{"formula": "Ba2Au2In3", "sg": "C2/m", "xc": "r2SCAN", "elastic constant (C44) [GPa]": 18.7, "elastic constant (C55) [GPa]": 14.7, "elastic constant (C66) [GPa]": 22.3, "elastic constant (C15) [GPa]": 1.4, "elastic constant (C25) [GPa]": 1.1, "elastic constant (C35) [GPa]": 5.0}
{"formula": "ScRu₂Si₂", "sg": "No. 139", "xc": "r2SCAN", "elastic constant (C11) [GPa]": 286, "elastic constant (C12) [GPa]": 140, "elastic constant (C13) [GPa]": 118, "elastic constant (C33) [GPa]": 258, "elastic constant (C44) [GPa]": 52.5, "elastic constant (C66) [GPa]": 121}
{"formula": "Sc₆GeP₂S₃", "sg": "No. 12", "xc": "r2SCAN", "elastic constant (C46) [GPa]": -9.0}
{"formula": "zinc orthovanadate (Zn₃V₂O₈)", "sg": "No. 15", "xc": "r2SCAN", "elastic constant (C44) [GPa]": 41.1, "elastic constant (C55) [GPa]": 24.5, "elastic constant (C66) [GPa]": 40.3, "elastic constant (C15) [GPa]": 3.5, "elastic constant (C25) [GPa]": 22.4, "elastic constant (C35) [GPa]": 4.8}
{"formula": "ZrV₂P", "sg": "No. 63", "xc": "r2SCAN", "elastic constant (C44) [GPa]": 103, "elastic constant (C55) [GPa]": 119, "elastic constant (C66) [GPa]": 119}
{"formula": "La₃Y₂Co₂", "sg": "No. 12", "xc": "r2SCAN", "elastic constant (C44) [GPa]": 22.1, "elastic constant (C55) [GPa]": 15.0, "elastic constant (C66) [GPa]": 26.2, "elastic constant (C15) [GPa]": 3.3, "elastic constant (C25) [GPa]": -4.1, "elastic constant (C35) [GPa]": -2.7}
{"formula": "Mg₆NiPd₅", "sg": "No. 65", "xc": "r2SCAN", "elastic constant (C44) [GPa]": 68.2, "elastic constant (C55) [GPa]": 68.6, "elastic constant (C66) [GPa]": 32.4}
{"formula": "ZnHfN₂", "sg": "No. 156", "xc": "r2SCAN", "elastic constant (C11) [GPa]": 379, "elastic constant (C12) [GPa]": 138, "elastic constant (C13) [GPa]": 96.4, "elastic constant (C33) [GPa]": 384, "elastic constant (C44) [GPa]": 57.6, "elastic constant (C14) [GPa]": 5.4}
{"formula": "SrZn₅", "sg": "No. 62", "xc": "r2SCAN", "elastic constant (C44) [GPa]": 38.2, "elastic constant (C55) [GPa]": 31.5, "elastic constant (C66) [GPa]": 43.4}
{"formula": "CoSbS", "sg": "P213", "xc": "r2SCAN", "elastic constant (C11) [GPa]": 269, "elastic constant (C12) [GPa]": 44.0, "elastic constant (C44) [GPa]": 81.8}
{"formula": "Y₄C₂F", "sg": "No. 74", "xc": "r2SCAN", "elastic constant (C44) [GPa]": 71.8, "elastic constant (C55) [GPa]": 62.5, "elastic constant (C66) [GPa]": 36.9}
{"formula": "Ta₅Si", "sg": "No. 65", "xc": "r2SCAN", "elastic constant (C44) [GPa]": 118, "elastic constant (C55) [GPa]": 116, "elastic constant (C66) [GPa]": 19.3}
{"formula": "Co5O8", "sg": "C2", "xc": "r2SCAN+U", "elastic constant (C11) [GPa]": 235, "elastic constant (C12) [GPa]": 127, "elastic constant (C13) [GPa]": 133, "elastic constant (C22) [GPa]": 235, "elastic constant (C23) [GPa]": 134, "elastic constant (C33) [GPa]": 253}
{"formula": "Co₄InO₈", "sg": "No. 12", "xc": "r2SCAN+U", "elastic constant (C44) [GPa]": 43.2, "elastic constant (C55) [GPa]": 53.0, "elastic constant (C66) [GPa]": 113, "elastic constant (C15) [GPa]": 13.0, "elastic constant (C25) [GPa]": -10.6, "elastic constant (C35) [GPa]": 3.6}
{"formula": "Cu₃Nb₂O₈", "sg": "No. 2", "xc": "r2SCAN", "elastic constant (C45) [GPa]": -0.8, "elastic constant (C46) [GPa]": -20.3, "elastic constant (C56) [GPa]": 5.6}
{"formula": "CdS₂O₃·2H₂O", "sg": "No. 14", "xc": "r2SCAN+rVV10", "elastic constant (C46) [GPa]": 0.8}
{"formula": "CuGa₄", "sg": "No. 63", "xc": "r2SCAN", "elastic constant (C44) [GPa]": 35.4, "elastic constant (C55) [GPa]": 18.4, "elastic constant (C66) [GPa]": 28.5}
{"formula": "boron subarsenide (B₆As)", "xc": "r2SCAN", "elastic constant (C11) [GPa]": 459, "elastic constant (C12) [GPa]": 91.2, "elastic constant (C13) [GPa]": 61.6, "elastic constant (C33) [GPa]": 386, "elastic constant (C44) [GPa]": 187, "elastic constant (C14) [GPa]": -5.6}
{"formula": "YCo4Au3O12", "sg": "Im-3", "xc": "r2SCAN+U", "elastic constant (C11) [GPa]": 432, "elastic constant (C12) [GPa]": 141, "elastic constant (C44) [GPa]": 132}
{"formula": "BaMgSiS4", "sg": "P21/m", "xc": "r2SCAN", "elastic constant (C46) [GPa]": 0.5}
{"formula": "Zr2V3Ru", "sg": "P63/mmc", "xc": "r2SCAN", "elastic constant (C11) [GPa]": 247, "elastic constant (C12) [GPa]": 107, "elastic constant (C13) [GPa]": 122, "elastic constant (C33) [GPa]": 262, "elastic constant (C44) [GPa]": 26.9}
{"formula": "KBaTaS₄", "sg": "No. 11", "xc": "r2SCAN+rVV10", "elastic constant (C46) [GPa]": -1.6}
{"formula": "Sr₂N₂S", "sg": "No. 15", "xc": "r2SCAN", "elastic constant (C46) [GPa]": -12.8}
{"formula": "CaMoF₅", "sg": "No. 14", "xc": "r2SCAN+U", "elastic constant (C11) [GPa]": 40.9, "elastic constant (C12) [GPa]": 50.4, "elastic constant (C13) [GPa]": 24.8, "elastic constant (C22) [GPa]": 95.1, "elastic constant (C23) [GPa]": 32.5, "elastic constant (C33) [GPa]": 87.8}
{"formula": "SrPtZnAl₂", "sg": "No. 107", "xc": "r2SCAN", "elastic constant (C11) [GPa]": 112, "elastic constant (C12) [GPa]": 46.2, "elastic constant (C13) [GPa]": 61.6, "elastic constant (C33) [GPa]": 118, "elastic constant (C44) [GPa]": 46.0, "elastic constant (C66) [GPa]": 28.2}
{"formula": "HfGaAl", "sg": "No. 74", "xc": "r2SCAN", "elastic constant (C44) [GPa]": 91.1, "elastic constant (C55) [GPa]": 88.8, "elastic constant (C66) [GPa]": 104}
{"formula": "MnRuSi", "sg": "No. 62", "xc": "r2SCAN", "elastic constant (C44) [GPa]": 93.9, "elastic constant (C55) [GPa]": 73.6, "elastic constant (C66) [GPa]": 85.5}
{"formula": "K₂FeP₂S₆", "sg": "No. 14", "xc": "r2SCAN", "elastic constant (C44) [GPa]": 6.0, "elastic constant (C55) [GPa]": 10.2, "elastic constant (C66) [GPa]": 8.7, "elastic constant (C15) [GPa]": -6.7, "elastic constant (C25) [GPa]": -3.2, "elastic constant (C35) [GPa]": -1.5}
{"formula": "SnGe2O6", "sg": "C2/c", "xc": "r2SCAN", "elastic constant (C44) [GPa]": 41.7, "elastic constant (C55) [GPa]": 47.7, "elastic constant (C66) [GPa]": 65.6, "elastic constant (C15) [GPa]": 1.1, "elastic constant (C25) [GPa]": -2.8, "elastic constant (C35) [GPa]": -3.0}
{"formula": "ZrTaMoIr", "sg": "No. 216", "xc": "r2SCAN", "elastic constant (C11) [GPa]": 433, "elastic constant (C12) [GPa]": 128, "elastic constant (C44) [GPa]": 86.6}
{"formula": "La₆Ge₃SeS₂", "sg": "No. 12", "xc": "r2SCAN+rVV10", "elastic constant (C46) [GPa]": -11.0}
{"formula": "monoclinic Cr3Se4", "sg": "C2/m", "xc": "r2SCAN", "elastic constant (C44) [GPa]": 41.6, "elastic constant (C55) [GPa]": 41.8, "elastic constant (C66) [GPa]": 26.5, "elastic constant (C15) [GPa]": -6.6, "elastic constant (C25) [GPa]": 4.0, "elastic constant (C35) [GPa]": 3.7}